Calculated properties

Compound; Space group; Case; Functional; Remark; Result
non-crystalline Ga-Zn oxide of metal composition Ga:Zn = 5:1; -; "O atom (bonded to 3 Ga; 3.42 Å from the defect) at an O vacancy (charge +2; the missing O was bonded to 2 Ga and 1 Zn; nearest metals Ga at 2.0 Å, Ga at 2.1 Å, Zn at 2.5 Å, Ga at 3.6 Å and Zn at 3.7 Å)"; r²SCAN; "not checked against measurements; a learned potential made the glass; without the cell's charged background, about 0.2 eV higher per unit of positive charge; with the core hole its sign may differ"; "O 1s binding energy shift in the initial-state approximation, relative to the O mean in the pristine film 0.22 eV; initial-state chemical shift of the O 1s XPS binding energy from the same atom's defect-free value 0.33 eV"
Rh; Fm-3m; cleavage through a sheet of Pd on Rh sites in the (111) plane, 4.0 Pd per nm² or 1 per 4 primitive cells of the plane, neutral cell, cut between atomic planes 2.19 Å apart; r²SCAN; r2SCAN probably overstates the clean faces' magnetism; "unrelaxed E_sep (opening δ = 0.25 Å) 0.418 J m-2; unrelaxed E_sep (opening δ = 0.45 Å) 1.033 J m-2; unrelaxed E_sep (opening δ = 0.65 Å) 1.667 J m-2; unrelaxed E_sep (opening δ = 0.9 Å) 2.363 J m-2; unrelaxed E_sep (opening δ = 1.4 Å) 3.322 J m-2; unrelaxed E_sep (opening δ = 2.2 Å) 3.995 J m-2"
monoclinic ZrO2; P21/c; La on Zr's site next to Y on Zr's site, charge -1, spin 1/2, about C1 symmetry, nucleus: O with 1 O at 2.14 Å, 3 Zr at 2.21 to 2.25 Å and 1 Y at 2.48 Å, 2.14 Å from the atom with the most spin; HSE; this charge is never the stable one; "a_iso(¹⁷O) -68.4 MHz; ¹⁷O dipolar hyperfine coupling T (A∥ = a_iso + 2T) -64.9 MHz; nuclear quadrupole coupling constant of ¹⁷O -6.18 MHz; EFG asymmetry (Vxx − Vyy)/Vzz 0.17; Voronoi spin population of the atom 0.398 electrons; s-orbital spin population in the atom's PAW sphere 0.011 electrons"
H3PO4-aided aqueous reaction of water with the SiCN model cluster SiF3-N(CH3)SiH3 that breaks the Si–N bond; -; 3 added explicit waters, c(etchant) = 1 mol/L, along the associative path; PBE0-D3(BJ)/SMD//B3LYP-D4; this method missed its lab check; "relative Gibbs energy of intermediate 3 (adduct, 25 °C, separated reactants = 0) -33.6 kJ mol⁻¹; ΔG(TS4) vs. separated reactants (Si-O breaks, H transfer, 25 °C) 15.0 kJ mol⁻¹; ΔG(INT4) vs. separated reactants (adduct, 25 °C) -12.4 kJ mol⁻¹; Gibbs free energy of the product complex relative to the separated reactants at 25 °C -29.7 kJ mol⁻¹"
aluminium nitride (AlN); -; defect pair of an Y-on-Al substitution and a Zn-on-Al substitution, charge 0, spin 1/2, about Cs symmetry, nucleus: Y with 5 N at 2.14 to 2.82 Å, part of the defect, 2.17 Å from the atom with the most spin; DD-PBE0 on HSE06 geometries; -; Voronoi spin population of the atom 0.031 electrons
reaction PtCl2(CO)2* → PtCl2(CO)* + CO* on Si-terminated PtSi(011) (axes b < a < c) precovered with 15.8 Si per nm²; -; lateral cell area: 1.58 nm²; harmonic transition-state theory on RPBE//rev-vdW-DF2; "the surface itself rearranges; an adsorbed state may be short-lived; the search may have missed a lower arrangement of the layer; only an estimate, as no saddle converged; may be too fast, as any rise to the separated fragments isn't counted"; "log10 of the forward rate constant in s⁻¹ at 200 °C 10.7; log10 of the forward rate constant in s⁻¹ at 300 °C 11.4; log10 of the forward rate constant in s⁻¹ at 400 °C 11.8"
bixbyite diindium trioxide; Ia-3; defect pair of a Zr-on-In substitution and a F interstitial defect, charge 0, on the In site with 6 O at 2.13 to 2.23 Å, atom: Zr with 6 O at 2.07 to 2.21 Å and 1 F at 2.12 Å, part of the defect; HSE06 ΔSCF on r2SCAN geometries; such values missed their lab check, which had only other elements; Zr 3d core-level shift with respect to Zr_In in the +1 charge state -0.33 eV
SiO2/Si3N4 stack; -; "N atom (bonded to 3 Si at 1.71 to 1.75 Å; 2.8 Å from the defect's centre; 6.4 Å into the amorphous Si3N4 from the other interface) at an N vacancy (charge +1; 6.2 Å into the amorphous Si3N4 from the interface) in a stack"; PBEsol ΔSCF on HSE06 geometries; "atoms' shifts narrowly missed their lab check; one small model of the interface"; "N 1s BE shift vs. the same atom without the defect 0.30 eV; N 1s ΔBE, initial-state part (with defect minus without, same atom) 0.44 eV; core-hole screening contribution to the N 1s shift with respect to the same atom in the absence of the defect -0.14 eV"
3C-carborundum; -; F-on-C substitution, q = +2, spin S = 1/2; PBEsol (partly with r2SCAN force constants) + T-matrix; "not checked against measurements; the defect's scattering is probably a little low; a charged defect's resonance can depend on the cell's size; leaves out scattering by the defect's spin or reorientation; from a small supercell, whose images affect the defect strongly; rough, as an atom is too loosely held to be harmonic"; f_res,min from the phonon scattering phase shifts, sharp or broad resonance 3.0 THz
gallium mononitride (GaN); -; defect pair of a Fe-on-Ga substitution and a S-on-N substitution, charge +1, spin 5/2, about C3v symmetry, nucleus: Ga with 4 N at 1.93 to 1.96 Å, 2.92 Å from the atom with the most spin, mean of 3 alike; HSE; the sign means little, as η is near 1; "CQ(⁶⁹Ga) -10.1 MHz; EFG asymmetry (Vxx − Vyy)/Vzz 0.90"
α-aluminum(III) oxide; R-3c; Pd-on-Al substitution, charge -2, spin 1/2, about C1 symmetry, nucleus: O with 3 Al at 1.77 to 1.86 Å and 1 Pd at 2.10 Å, 2.1 Å from the atom with the most spin; r2SCAN on HSE06 geometries; the sign means little, as η is near 1; nuclear quadrupole coupling constant of ¹⁷O 1.81 MHz
perovskite SrZrO3 with 1 C for Zr in 8 formula units; -; stress-free, space group P1, pseudocubic axes a ≤ b ≤ c; GGA-PBEsol; the same calculation in PBEsol on the r2SCAN+rVV10 structure missed its lab check; "optical dielectric constant along the a axis 4.35; optical dielectric constant along the b axis 4.34; ε∞ along c 4.39"
amorphous In-Ga-Zn-O (In:Ga:Zn = 3:1:2); -; "H atom (neighbours Zn at 1.84 Å (which has 3 O), Zn at 1.88 Å (3 O), In at 2.08 Å (5 O); nearest O at 2.89 and 3.02 Å) at an O vacancy holding two H (charge +2; as one H on metal and a hydroxyl; the missing O was bonded to 1 In and 2 Zn; nearest metals Zn at 1.9 Å, Zn at 2.0 Å, In at 2.1 Å, In at 3.3 Å and Ga at 3.4 Å)"; LAK on r2SCAN geometries; "such values missed their lab check, which had only other elements; a learned potential made the glass"; "NQCC C_Q for ²H -0.031 MHz; electric-field-gradient (EFG) asymmetry η 0.48"
zinc-blende ZnS(110) at 1 ML H2S (one per top Zn), a third of it split into SH and H; -; "W atom (in F5W; bonded to 5 F, and to S of the surface) of the adsorbed product of the step S-H* + WF6 → S-WF5* + HF, areal coverage of 0.82 per square nanometer"; r2SCAN+rVV10; "the surface is metastable, as it has a lower form; the product may have lower forms"; "shortest W–F bond length 1.85 Å; longest W–F bond length 1.89 Å; adsorbate–substrate bond distance d(W–S) 2.26 Å; vertical distance above the highest heavy atom of the adsorbate-free surface 1.7 Å"
non-crystalline In-Ga oxide of metal composition In:Ga = 1:5; -; O atom (bonded to 1 In and 2 Ga at 1.82 to 2.16 Å), defect-free quenched configuration #7; HSE06 on r2SCAN geometries; "such values missed their lab check; a learned potential made the glass"; oxygen-17 quadrupolar coupling C_Q 5.98 MHz
monoclinic HfO2; P21/c; interstitial W, net spin 1 μB at charge +3 and 0 μB at charge +2; HSE; such values missed their lab check; 0 K emission peak width (FWHM) for capture of a CBM electron by the +3 charge state 0.46 eV
Sc-site Ni at the [001] symmetric tilt Σ5 (310) boundary in the L1₂ intermetallic Al3Sc; -; 1 solute atom per 1.06 nm²; GGA-PBEsol; "not checked against measurements; the solute relaxes over 1 Å off that site"; impurity segregation energy at the most favourable site with respect to a substitutional lattice site in bulk Al3Sc (negative = exothermic) -1.09 eV
zinc-blende SiGe; F-43m; Mn-on-Si substitution, an ordered alloy, charge -2, spin 5/2, about Td symmetry, nucleus: Mn with 4 Ge at 2.46 Å, part of the defect and with the most spin; r2SCAN on HSE06 geometries; "not checked against measurements; a mean over unlike nuclei or directions"; ⁵⁵Mn quadrupole coupling constant CQ 0.00 MHz
biaxially strained H-passivated Si(001)-2×1 (ε = −3.0%); -; neutral Al atom on Si's site, lateral cell size 2.22 nm²; r2SCAN+rVV10; its k-points omit Γ, so the gap may be too wide; "computed gap of the thin slab with its surface states (with Al in the third atomic layer (under a dimer row)) 0.15 eV; computed gap of the thin slab with its surface states (with Al in the fourth atomic layer (between the dimer rows)) 0.08 eV; computed gap of the thin slab with its surface states (with Al in the fourth atomic layer (under a dimer row)) 0.09 eV"
gas-phase dissociative ionization e⁻ + Te(NHMe)(NEtMe) → Te(NEtMe)⁺ + NHMe + 2 e⁻; -; -; ωB97M-V//ωB97X-D3(BJ); "not checked against measurements; a ground state's spin is unsure; spin-contaminated"; 0 K thermochemical limit for the reaction 9.38 eV
bare Ge(100) p(2×2) surface with tilted dimers; -; "C atom (bonded to H and 2 C; one of 4 alike) of intact adsorbed benzene, areal coverage of 0.78 per square nanometer"; PBEsol ΔSCF on r2SCAN+rVV10 geometries; not checked against measurements; core-level C 1s binding-energy shift (relative to C bonded to H and 2 C in gaseous C6H6) -1.57 eV
capacitor at V = 0 (film: wurtzite ZnO (0001), both electrodes: HfN (111) with N termination); -; 8 cation planes thick, rock-salt HfN strained to fit the film, abrupt single-domain model, at the interface that the polarization points away from; r2SCAN+rVV10; "not checked against measurements; an electrode reconstructed"; "interlayer spacing between the last cation layer of the film and the first electrode layer 3.32 Å; buckling of the interfacial electrode plane 0.00 Å; net charge of the nearer electrode half by Bader partitioning, normalised to interface area 4.46 e/nm²; average Bader charge of the film's outermost O atoms -1.31 e; maximum height of the film's O atoms above its outermost cation plane 0.74 Å"
hafnium zirconate (HfZrO4); Pc; Pt-on-Hf substitution, polar orthorhombic phase, Hf and Zr in alternate (001) planes, charge -3, spin 1/2, about C1 symmetry, nucleus: Zr with 7 O at 2.02 to 2.33 Å and 1 Pt at 2.77 Å, 2.77 Å from the atom with the most spin; DD-PBE0 on HSE06 geometries; "hardly checked against measurements for such a metal; this charge is never the stable one; the isotropic part lacks core polarization"; ⁹¹Zr anisotropic hyperfine coupling constant b (A∥ = a + 2b) -1.05 MHz
Ti diffusion along the coincidence interface of Ru(0001) with Al-terminated α-Al2O3(0001); -; 3:1 heterointerface supercell, azimuthal angle 30°, misfit strain of -1.6% and -1.6% accommodated in Al2O3; RPBE; "the same calculation in r2SCAN missed its lab check; an idealized interface; the cell's two interfaces act on each other across the thin layer"; "sum of migration energy along [2-1-10] and any defect formation energy 2.88 eV; sum of migration energy along [01-10] and any defect formation energy 2.88 eV; activation energy in the easiest direction minus the bulk value -1.85 eV; minimum Qgb plus segregation energy, relative to lattice diffusion -3.12 eV"